Simulation summary

Calculations on the gas-phase dissociative ionization e⁻ + SbH2Et → SbHEt⁺ + H + 2 e⁻ with ωB97M-V//ωB97X-D3(BJ) (remark: not checked against measurements) yield a 0 K thermochemical limit for the reaction of 10.51 eV. With ωB97M-V//ωB97X-D3(BJ), we obtain for the gas-phase ion-pair formation e⁻ + ZrF4(py) → ZrF4⁻ + pyridine⁺ + e⁻ (py: pyridine) (remark: not checked against measurements) a 0 K thermochemical limit for the reaction of 9.63 eV. Calculations on the gas-phase ion-pair formation e⁻ + IrCp(CO)(OH2) → Ir(CO)(OH2)⁺ + Cp⁻ + e⁻ with ωB97M-V//ωB97X-D3(BJ) (remark: not checked against measurements) yield a 0 K thermochemical limit for the reaction of 8.60 eV. With r²SCAN-D4//ωB97X-D3(BJ), we obtain for the POCl₂ + Cl⁻ channel of DEA to gaseous POCl₃ (remark: not checked against measurements) a 0 K thermochemical limit for the reaction of -0.01 eV. Calculations on the gas-phase dissociative electron attachment e⁻ + Zr(OMe)2 → Zr(OMe) + OCH3⁻ with CCSD(T)//ωB97X-D3(BJ) (remark: not checked against measurements; a ground state's spin is unsure) yield a 0 K thermochemical limit for the reaction of 3.38 eV. With B2GP-PLYP-D3(BJ)//ωB97X-D3(BJ), we obtain for the gas-phase dissociative ionization e⁻ + nPrCHO → CH2CH2CHO⁺ (much stretched) + CH3 + 2 e⁻ (parent molecule: butanal) (remark: this method's mean absolute error is over its lab check's limit; DFT may falsely share the charge between the ion's pieces) a 0 K thermochemical limit for the reaction of 11.74 eV. Calculations on the gas-phase dissociative electron attachment e⁻ + LaBr2(NH2) → LaBr2⁻ + NH2 with PBE0-D3(BJ)//ωB97X-D3(BJ) (remark: not checked against measurements) yield a 0 K thermochemical limit for the reaction of 2.92 eV. With CCSD(T)//ωB97X-D3(BJ), we obtain for dissociative electron ionisation of an isolated FCN molecule giving neutral CN, F⁺ and 2 outgoing electrons (parent molecule: cyanogen fluoride) a 0 K thermochemical limit for the reaction of 22.52 eV. Calculations on gas-phase negative ion formation via e⁻ + GaH₂(OH) → GaH(OH)⁻ + H with PBE0-D3(BJ)//ωB97X-D3(BJ) (remark: not checked against measurements) yield a 0 K thermochemical limit for the reaction of 1.87 eV. With PBE0-D3(BJ)//ωB97X-D3(BJ), we obtain for the gas-phase ion-pair formation e⁻ + Zr(MeCp)2Me(OMe) → Zr(MeCp)2Me⁺ + OCH3⁻ + e⁻ (remark: not checked against measurements) a 0 K thermochemical limit for the reaction of 8.30 eV. With r²SCAN-D4//ωB97X-D3(BJ), we obtain for the gas-phase ion-pair formation e⁻ + In(O)H → InH⁺ + O⁻ + e⁻ (remark: not checked against measurements) a 0 K thermochemical limit for the reaction of 9.98 eV. With B2GP-PLYP-D3(BJ)//ωB97X-D3(BJ), we obtain for dissociative electron ionisation of an isolated CHF₂I molecule giving neutral CHF₂, I⁺ and 2 outgoing electrons (remark: this method's mean absolute error is over its lab check's limit) a 0 K thermochemical limit for the reaction of 12.40 eV. With r²SCAN-D4//ωB97X-D3(BJ), we obtain for the gas-phase dissociative ionization e⁻ + InH3(NHMe2) → InH2(NHMe2)⁺ + H + 2 e⁻ (remark: not checked against measurements) a 0 K thermochemical limit for the reaction of 8.61 eV. Calculations on the gas-phase dissociative electron attachment e⁻ + ZrCl3(OPh) → ZrCl3⁻ + OPh with B2GP-PLYP-D3(BJ)//ωB97X-D3(BJ) (remark: not checked against measurements; a ground state's spin is unsure; spin-contaminated) yield a 0 K thermochemical limit for the reaction of 3.23 eV. Calculations on the gas-phase dissociative ionization e⁻ + Zr(NEt2)2 → Zr(NEt2)⁺ (rearranged) + NEt2 + 2 e⁻ with r²SCAN-D4//ωB97X-D3(BJ) (remark: not checked against measurements; a ground state's spin is unsure) yield a 0 K thermochemical limit for the reaction of 9.12 eV. With r²SCAN-D4//ωB97X-D3(BJ), we obtain for dissociative electron ionisation of an isolated SbOCl₂ molecule giving neutral SbCl₂, O⁺ and 2 outgoing electrons (remark: not checked against measurements) a 0 K thermochemical limit for the reaction of 16.82 eV. With CCSD(T)//ωB97X-D3(BJ), we obtain for the gas-phase ion-pair formation e⁻ + AgCl(N2) → Ag(N2)⁺ + Cl⁻ + e⁻ (remark: not checked against measurements) a 0 K thermochemical limit for the reaction of 7.07 eV. Calculations on the gas-phase dissociative ionization e⁻ + PN → P + N⁺ + 2 e⁻ (parent molecule: phosphorus mononitride) with B2GP-PLYP-D3(BJ)//ωB97X-D3(BJ) (remark: not checked against measurements) yield a 0 K thermochemical limit for the reaction of 20.64 eV. With ωB97M-V//ωB97X-D3(BJ), we obtain for neutral loss of OH on electron ionization of gaseous TaO(OH) (products: TaO⁺ + OH + 2 e⁻) (remark: not checked against measurements; spin-contaminated) a 0 K thermochemical limit for the reaction of 13.07 eV. With B2GP-PLYP-D3(BJ)//ωB97X-D3(BJ), we obtain for the gas-phase ion-pair formation e⁻ + ZnMe(nBu) → Zn(nBu)⁺ + CH3⁻ + e⁻ (remark: not checked against measurements) a 0 K thermochemical limit for the reaction of 9.82 eV. Calculations on the gas-phase ion-pair formation e⁻ + SiMe2(OSiMe3)2 → CH3Si(O)(CH3)OSi(CH3)3⁻ + SiMe3⁺ + e⁻ (parent molecule: octamethyltrisiloxane) with PBE0-D3(BJ)//ωB97X-D3(BJ) (remark: not checked against measurements) yield a 0 K thermochemical limit for the reaction of 8.79 eV. With B2GP-PLYP-D3(BJ)//ωB97X-D3(BJ), we obtain for the PF₃⁻ + RuH(PF₃)₂ fragmentation channel in DEA to gaseous RuH(PF₃)₃ (remark: not checked against measurements) a 0 K thermochemical limit for the reaction of 2.16 eV. With PBE0-D3(BJ)//ωB97X-D3(BJ), we obtain for the gas-phase dissociative electron attachment e⁻ + Ru(EtCp)Me(CO)2 → RuMe(CO)2 + EtCp⁻ (remark: not checked against measurements) a 0 K thermochemical limit for the reaction of 2.49 eV. Calculations on dissociative electron ionisation of an isolated LuI₃ molecule giving neutral LuI₂, I⁺ and 2 outgoing electrons with PBE0-D3(BJ)//ωB97X-D3(BJ) (remark: not checked against measurements; includes a large, rough spin-orbit shift) yield a 0 K thermochemical limit for the reaction of 14.12 eV. Calculations on the gas-phase dissociative electron attachment e⁻ + SiH2F(NsBu2) → SiH2F⁻ + NsBu2 with r²SCAN-D4//ωB97X-D3(BJ) (remark: not checked against measurements) yield a 0 K thermochemical limit for the reaction of 2.48 eV. Calculations on the gas-phase ion-pair formation e⁻ + MoO2Cl2(py) → MoO2Cl(py)⁺ + Cl⁻ + e⁻ (py: pyridine) with ωB97M-V//ωB97X-D3(BJ) (remark: not checked against measurements) yield a 0 K thermochemical limit for the reaction of 6.60 eV. With PBE0-D3(BJ)//ωB97X-D3(BJ), we obtain for dissociative electron ionisation of an isolated SiHClBr molecule giving neutral SiClBr, H⁺ and 2 outgoing electrons (remark: not checked against measurements) a 0 K thermochemical limit for the reaction of 15.71 eV. With ωB97M-V//ωB97X-D3(BJ), we obtain for the gas-phase dissociative ionization e⁻ + CuH(vtms) → CuH + SiMe3(vinyl)⁺ + 2 e⁻ (vtms: vinyltrimethylsilane) (remark: not checked against measurements) a 0 K thermochemical limit for the reaction of 10.27 eV. With B2GP-PLYP-D3(BJ)//ωB97X-D3(BJ), we obtain for dissociative electron ionisation of an isolated LaI₂ molecule giving neutral LaI, I⁺ and 2 outgoing electrons (remark: not checked against measurements; includes a large, rough spin-orbit shift; a ground state's spin is unsure) a 0 K thermochemical limit for the reaction of 14.24 eV. Calculations on formation of a rearranged (CH₃)₂CHNHCH(CH₂)CH₃⁺ ion via e⁻ + HNiPr₂ → (CH₃)₂CHNHCH(CH₂)CH₃⁺ + H + 2e⁻ in the gas phase (parent molecule: diisopropylamine) with ωB97M-V//ωB97X-D3(BJ) yield a 0 K thermochemical limit for the reaction of 8.56 eV. With r²SCAN-D4//ωB97X-D3(BJ), we obtain for neutral loss of OH on electron ionization of gaseous SeO₂(OH) (products: SeO₂⁺ + OH + 2 e⁻) (remark: not checked against measurements) a 0 K thermochemical limit for the reaction of 12.69 eV. With r²SCAN-D4//ωB97X-D3(BJ), we obtain for the gas-phase dissociative ionization e⁻ + InMe(OH)2 → InMe(OH)⁺ + OH + 2 e⁻ (remark: not checked against measurements) a 0 K thermochemical limit for the reaction of 10.33 eV.